{"compound": "Ca2PN3", "space_group": "Cmce", "system": "at a temperature of 600 K", "method": "DFT (r2SCAN)", "phononic part of the thermal conductivity [W/m·K]": 3.9, "lattice thermal conductivity κ_l in the absence of isotopic disorder [W/m·K]": 3.9, "phonon thermal conductivity κ_ph in grains of size 100 nm [W/m·K]": 3.3, "lattice contribution to the thermal diffusivity [mm²/s]": 1.3, "C_V per unit volume [MJ/(m³ K)]": 2.95, "heat-capacity-weighted anharmonic linewidth (% of frequency)": 3.0}
{"compound": "AgTaTeO6", "space_group": "P-31c", "method": "DFT (r2SCAN)", "lattice vibrational free energy at 50 K [meV/atom]": 66, "lattice vibrational free energy at 100 K [meV/atom]": 63, "lattice vibrational free energy at 200 K [meV/atom]": 50, "lattice vibrational free energy at 298 K [meV/atom]": 30, "lattice vibrational free energy at 600 K [meV/atom]": -66, "lattice vibrational free energy at 1000 K [meV/atom]": -249}
{"compound": "Ti3SnO8", "space_group": "P2", "method": "DFT (r2SCAN)", "frequency of the most intense Raman mode [1/cm]": 424, "integrated intensity of the strongest Raman line as a percentage of the total": 12, "scattering efficiency of the most intense Raman band [×10⁻⁹ per cm per sr]": 330, "spectrally integrated Raman efficiency (all bands) [×10⁻⁹ per cm per sr]": 2700, "mean ε_∞": 5.88}
{"compound": "AgV3O8", "space_group": "P21/m", "system": "mobile holes (h⁺)", "method": "r2SCAN + SOC", "remark": "The undoped crystal's own electrons and holes change the coefficient by 10 μV/K or more up to 10¹⁸ per cm³ at 600 K and up to 10²⁰ at 900 K, and the second set's often at heavier doping and lower temperature too. Those values, of which some even have their sign reversed, hang on the gap, and on giving electrons and holes the same relaxation time. r2SCAN usually makes a gap too narrow. HSE06 gives these bands a gap of 2.04 eV; The holes are so heavy that they may hop rather than move in bands, which the calculation assumes", "Seebeck coefficient S at room temperature and doping concentration 1e+18 cm⁻³ [uV/K]": 766, "Seebeck coefficient S at room temperature and doping concentration 1e+19 cm⁻³ [uV/K]": 568, "Seebeck coefficient S at room temperature and doping concentration 1e+20 cm⁻³ [uV/K]": 369, "Seebeck coefficient S at room temperature and doping concentration 1e+21 cm⁻³ [uV/K]": 170}
{"compound": "melilite Sr2CoSi2O7", "method": "r2SCAN+U", "1D u_rms(Sr) at 0 K [Å]": 0.042, "1D u_rms(Co) at 0 K [Å]": 0.042, "1D u_rms(Si) at 0 K [Å]": 0.042, "1D u_rms(O) at 0 K [Å]": 0.060}
{"compound": "Ga2AlN3", "space_group": "Imm2", "method": "DFT (r2SCAN)", "elastic tensor component C11 [GPa]": 398, "elastic tensor component C12 [GPa]": 52.9, "elastic tensor component C13 [GPa]": 156, "elastic tensor component C22 [GPa]": 396, "elastic tensor component C23 [GPa]": 156, "elastic tensor component C33 [GPa]": 291}
{"compound": "sodium trihydrogen selenite", "space_group": "P21/c", "method": "DFT (r2SCAN)", "nearest-neighbour H–O distance [Å]": 1.02, "nearest-neighbour Se–O distance [Å]": 1.66, "nearest-neighbour Na–O distance [Å]": 2.38}
{"compound": "rhodium(III) sulfide", "space_group": "R-3c", "method": "DFT (r2SCAN)", "ω_LO,max [1/cm]": 393}
{"compound": "KLiO", "space_group": "Cmce", "method": "DFT (r2SCAN)", "c_V(298 K) [J/(g K)]": 0.977}
{"compound": "GaMoF6", "space_group": "R-3", "method": "r2SCAN+U", "remark": "without LO-TO splitting", "top zone-centre optical mode [1/cm]": 635}
{"compound": "Ca3(BO3)As", "space_group": "P63/mmc", "system": "at a temperature of 300 K", "method": "DFT (r2SCAN)", "cutoff frequency for 50% of the phonon heat transport in 100 nm grains [1/cm]": 89, "cutoff frequency for 90% of the phonon heat transport in 100 nm grains [1/cm]": 219}
{"compound": "palladium tetrafluoride", "space_group": "Fdd2", "system": "at a temperature of 300 K", "method": "DFT (r2SCAN)", "median phonon MFP for thermal transport [nm]": 18, "median phonon group velocity (heat-carrying modes) [km/s]": 2.1, "median τ_ph (heat carriers) [ps]": 7.8}
{"compound": "Ba4RhAgZn2", "space_group": "P-6m2", "method": "DFT (r2SCAN)", "unscreened plasma energy ħω_pl [eV]": 2.3, "⟨v_F²⟩^(1/2) [×10⁶ m/s]": 0.38, "electron–phonon coupling-weighted log-average phonon energy ħω_log [meV]": 7.0, "Allen–Dynes root-mean-square phonon frequency ω_2 [meV]": 9.1, "product λ⟨ω²⟩ of electron-phonon coupling strength and mean-square phonon energy [meV²]": 22, "phonon energy at 50% of the integrated e-ph coupling strength λ [meV]": 7.3}
{"compound": "sillenite Bi25FeO40", "space_group": "P23", "method": "hybrid DFT (HSE06)", "high-frequency dielectric constant": 5.52, "real part of the refractive index": 2.35, "birefringence": 0.000, "reflectance in the transparent region below the gap": 0.162, "electronic polarizability [Å³ per formula unit]": 155}
{"compound": "CsY(SeO3)2", "space_group": "Pa-3", "method": "DFT (r2SCAN)", "remark": "without LO-TO splitting", "top zone-centre optical mode [1/cm]": 869}
{"compound": "Mn4SiO7", "space_group": "P63", "system": "at a temperature of 600 K", "method": "r2SCAN+U", "phononic part of the thermal conductivity [W/m·K]": 2.4, "lattice thermal conductivity κ_l in the absence of isotopic disorder [W/m·K]": 2.4, "phonon thermal conductivity κ_ph in grains of size 100 nm [W/m·K]": 2.1, "lattice contribution to the thermal diffusivity [mm²/s]": 0.71, "C_V per unit volume [MJ/(m³ K)]": 3.35, "heat-capacity-weighted anharmonic linewidth (% of frequency)": 5.7}
{"compound": "Sr2ZnBiSb", "space_group": "Cmc21", "method": "r2SCAN+rVV10", "upper bound to the double-well depth of the polar distortion [meV/atom]": 49.9, "E_nonpolar − E_polar [meV/atom]": 49.9}
{"compound": "CdBe2Se3", "space_group": "Fdd2", "system": "conduction-band electrons", "method": "HSE06 + SOC", "Seebeck coefficient S at room temperature and doping concentration 1e+18 cm⁻³ [uV/K]": -319, "Seebeck coefficient S at room temperature and doping concentration 1e+19 cm⁻³ [uV/K]": -155, "Seebeck coefficient S at room temperature and doping concentration 1e+20 cm⁻³ [uV/K]": -66}
{"compound": "Ag2MnTeO6", "space_group": "R3", "method": "r2SCAN+U", "nearest-neighbour Mn–O distance [Å]": 1.91, "nearest-neighbour Te–O distance [Å]": 1.93, "nearest-neighbour Ag–O distance [Å]": 2.36}
{"compound": "Ce2AuP2O", "space_group": "P-1", "system": "at a temperature of 600 K", "method": "DFT (r2SCAN)", "cutoff frequency for 50% of the phonon heat transport in 100 nm grains [1/cm]": 43, "cutoff frequency for 90% of the phonon heat transport in 100 nm grains [1/cm]": 122}
{"compound": "Sr2MnHfO6", "space_group": "I4/m", "system": "at a temperature of 300 K", "method": "r2SCAN+U", "median phonon MFP for thermal transport [nm]": 3.1, "median phonon group velocity (heat-carrying modes) [km/s]": 2.6, "median τ_ph (heat carriers) [ps]": 1.4}
{"compound": "BaCuTeO6", "space_group": "P312", "method": "r2SCAN and HSE06", "elastic tensor component C11 [GPa]": 179, "elastic tensor component C12 [GPa]": 80.1, "elastic tensor component C13 [GPa]": 54.5, "elastic tensor component C33 [GPa]": 120, "elastic tensor component C44 [GPa]": 33.8, "elastic tensor component C15 [GPa]": -17.5}
{"compound": "Ca3Al2As4", "space_group": "C2/c", "system": "at a temperature of 300 K", "method": "DFT (r2SCAN)", "single-grain lattice thermal conductivity κ_l (a axis, 100 nm grain) [W/m·K]": 1.5, "b-axis lattice thermal conductivity of a single 100 nm grain [W/m·K]": 1.8, "single-grain lattice thermal conductivity κ_l (c axis, 100 nm grain) [W/m·K]": 1.5}
{"compound": "Y3Si6N11", "space_group": "P4bm", "method": "DFT (r2SCAN)", "Fröhlich coupling constant α for holes": 2.64, "hole-polaron binding energy E_b [meV]": 187, "polaron mass for holes [m_e]": 2.9, "effective longitudinal optical phonon frequency [meV]": 69}